First-principles data

Within r2SCAN on r2SCAN+rVV10 geometries, reacted MoO2Cl2 (split into ClMoO2 (on Hf and O) and Cl (on Hf)) on clean monoclinic HfO2(001) slab (at a coverage of 0.95/nm²) (remark: the surface is metastable, as it has a lower form; other products may be lower) is found to have a ΔVL on adsorption with respect to the adsorbate-free substrate of 1.11 eV.
Within r2SCAN on r2SCAN+rVV10 geometries, the adsorbed product of the step N-H* + SiHCl3 → N-SiHCl2* + HCl on β-Si3N4(0001) with 6.0 NH2 and 6.0 NH per nm² (coverage 0.67 per nm²) (remark: the product may have lower forms) is found to have a ΔVL on adsorption with respect to the adsorbate-free substrate of 0.61 eV.
The adsorbed product of the step O-H* + O-Hf(NEtMe)3* → (O)2Hf(NEtMe)2* + HNEtMe (earlier: Hf(NEtMe)4 binds at O-H and loses NEtMe as HNEtMe) on OH- and H-passivated Si(100)-2×1 (one of each per dimer, OH lining one side of the row and H the other) (at a coverage of 0.85/nm²) was studied in r2SCAN on r2SCAN+rVV10 geometries (remark: the product may have lower forms), where its ΔVL on adsorption with respect to the adsorbate-free substrate equals -0.35 eV.
Intact adsorbed AlCl3 on SiO2(0001) (α-quartz, 9.7 geminal silanols/nm²) (at a coverage of 0.70/nm²) was studied in r2SCAN on r2SCAN+rVV10 geometries, where its ΔVL on adsorption with respect to the adsorbate-free substrate equals 0.61 eV.
Reacted ClF3 (split into ClFO (with O from the slab, with no bond to the surface) and 2 × F (on Al)) on amorphous Al2O3 with 7.2 OH per nm² (coverage 0.90 per nm²) was studied in r2SCAN on r2SCAN+rVV10 geometries (remark: one small patch, and a learned potential made the glass; the surface is metastable, as it has a lower form; other products may be lower), where its ΔVL on adsorption with respect to the adsorbate-free substrate equals 0.28 eV.
Within r2SCAN on r2SCAN+rVV10 geometries, reacted ZnEt2 (split into C2H5Zn (on Ge) and C2H5 (on Si)) on dimerized (100) surface of Si0.5Ge0.5 with (2×1) periodicity and one hydrogen atom adsorbed on each dimer atom (at a coverage of 0.82/nm²) (remark: one random arrangement of the alloy; other products may be lower) is found to have a ΔVL on adsorption with respect to the adsorbate-free substrate of -0.37 eV.
Reacted GaEt3 (split into C4H10Ga (on O) and C2H5 (on Ga)) on bare a-InGaZnO4 (at a coverage of 0.86/nm²) was studied in r2SCAN on r2SCAN+rVV10 geometries (remark: one small patch, and a learned potential made the glass; other products may be lower), where its ΔVL on adsorption with respect to the adsorbate-free substrate equals -0.49 eV.